At the r2SCAN+rVV10 level, the etch step (*O)3SiF + CF2(g) → (*O)2SiF-CF2-*O (CF2 inserting into the Si-O back bond) on amorphous SiO2 with 4.1 OH per nm² (at a site with one Si that starts bonded to F at 1.58, O at 1.60, O at 1.61 and O at 1.63 Å, whose 1.60 Å bond breaks, 1.45 nm² cell) (remark: one patch of a glass that a learned potential made; one site of one small amorphous model; the reference surface relaxed to a lower form; the surface is metastable, as it has a lower form) shows a zero-point vibrational energy (ZPVE) correction to the barrier height from the adsorbed state of 0.03 eV, a ΔE_ZPE of the transition state vs. separated reactants of 0.08 eV, a ZPE(adsorbed reactant state) − ZPE(separated reactants) of 0.04 eV and a ΔZPE of reaction, from isolated reactants to product of 0.11 eV.